Calculated properties

crystal & symmetry & theory & remark & result \\
\hline
yellow-phase cesium tin iodide & Pnma, no. 62 & r²SCAN+rVV10 & - & band-gap shift per unit pressure -36.2 meV/GPa; computed dE_g/d ln V 0.58 eV; computed dE_g^dir/d ln V 0.84 eV; bulk modulus of elasticity 16.1 GPa \\
EuCoAs2 & Cmcm, no. 63 & r²SCAN & - & mean net atomic charge of Eu from Bader analysis 1.40 e; mean net atomic charge of Co from Bader analysis -0.04 e; mean net atomic charge of As from Bader analysis -0.68 e \\
Y2ZrInO & P4/mmm, no. 123 & r²SCAN & - & L* 79; a* coordinate in CIELAB color space 2; CIELAB yellow-blue coordinate b* 0.00; chroma C* 2 \\
Sc3AlO & P63/mmc, no. 194 & r²SCAN & - & average atomic basin volume of scandium from Bader analysis 12.8 Å3; average atomic basin volume of aluminum from Bader analysis 35.1 Å3; average atomic basin volume of oxygen from Bader analysis 11.3 Å3 \\
Cs4NaCe3Se8 & R-3m & r²SCAN+rVV10 & - & net magnetic moment μ 0.1 μB per atom \\
VPd11 & Cmmm, no. 65 & r²SCAN & - & elastic constant C11 220 GPa; elastic constant C12 162 GPa; elastic constant C13 160 GPa; elastic constant C22 226 GPa; elastic constant C23 162 GPa; elastic constant C33 228 GPa \\
Sr2NiIr3Sn4 & P-4m2 & r²SCAN & - & unscreened plasma energy of the conduction electrons 3.66 eV; minimum principal-axis bare plasma energy ħω_p,min 2.06 eV; lowest plasmon energy 12.83 eV; −Re(ε)/Im(ε) at a wavelength of 633 nm 0.43; absorptance averaged over the solar spectrum in the opaque limit 38 %; daylight transmission at 10 nm thickness 34 % \\
burnsite (KCu7CdO2(SeO3)2Cl9) & - & r²SCAN+U & - & E above hull 5 meV/atom; theoretical density 3.82 g/cc \\
TiCo4Ga5 & P4/mmm, no. 123 & r²SCAN & - & d ln μ/d ln V of the magnetic moment μ 3.19; bulk modulus of elasticity 162 GPa \\
Ca2Zn6Si3 & P-62m, no. 189 & r²SCAN & - & imaginary part of the interband dielectric function at 0.5 eV 11; imaginary part of the interband dielectric function at 0.75 eV 22; imaginary part of the interband dielectric function at 1 eV 21; imaginary part of the interband dielectric function at 1.25 eV 12; imaginary part of the interband dielectric function at 1.5 eV 11; imaginary part of the interband dielectric function at 2 eV 19 \\
MnGa2Br8 & C2/m, no. 12 & HSE & - & computed E_g 4.0 eV \\
Ca2ScRh5Ge2 & P4/mbm, no. 127 & r²SCAN & - & average volume per atom 17 Å³/atom \\
ScHTe & P-6m2, no. 187 & r²SCAN & - & CBM effective mass 0.59 mₑ \\
Ca2RhAu & P4/mmm, no. 123 & r²SCAN & - & Drude plasma frequency 4.20 eV; Fermi-surface rms average of v_F 7.55 ×10⁵ m/s; electrical resistivity times electron MFP 22.5 ×10⁻¹⁶ Ω m²; lowest plasma frequency ω_p 3.98 eV; largest intraband plasma frequency 4.61 eV; best-axis ρλ 21.4 ×10⁻¹⁶ Ω m² \\
Ni5Pt6In & P2/m & r²SCAN & - & N(E_F) 0.81 per eV per atom \\
Fe4Rh & C2/m, no. 12 & r²SCAN & - & mean net atomic charge of Fe from Bader analysis 0.17 e; mean net atomic charge of Rh from Bader analysis -0.70 e \\
ScTiCu4Al2 & P4/mmm & r²SCAN & - & imaginary part of the interband dielectric function at 3 eV 11; imaginary part of the interband dielectric function at 5 eV 13 \\
CaY2H8 & Immm, no. 71 & r²SCAN with spin–orbit coupling & - & valence-band spin splitting 0.00 meV; valence-band spin-splitting coefficient α 0.00 eV Å; CB spin splitting 0.00 meV; spin-splitting coefficient α for conduction electrons 0.00 eV Å \\
Ti3Mo2Al & P4/mmm & r²SCAN & - & average volume per atom 16 Å³/atom \\
V4MoMn5 & P4/mmm & r²SCAN & - & Mo magnetic moment -0.89 μ_B \\
ScRu3Ga2 & Cmmm, no. 65 & r²SCAN & - & N(E_F) 0.70 per eV per atom \\
Be2CoF6 & C2/c, no. 15 & r²SCAN+U & - & number of 3d electrons per cobalt atom in filled states 7.1; mean energy of the filled cobalt 3d states measured from the valence band edge -2.03 eV; number of 2p electrons per fluorine atom in filled states 5.6; mean energy of the filled fluorine 2p states measured from the valence band edge -4.02 eV \\
CaYbAsCl & R3m & r²SCAN+rVV10 & - & resistivity–mean free path product along the worst axis 240 ×10⁻¹⁶ Ω m² \\
VW2Cr3 & P4/mmm & r²SCAN & metallic, and in good metals electrons carry most of the heat & Pugh's ductility index (B/G) 1.98; v_l 5.67 km s⁻¹; speed of sound (transverse waves) 3.11 km s⁻¹; v_m 3.47 km s⁻¹; Debye temperature T_D 435 K; minimum lattice thermal conductivity κ_min 1.2 W/m·K \\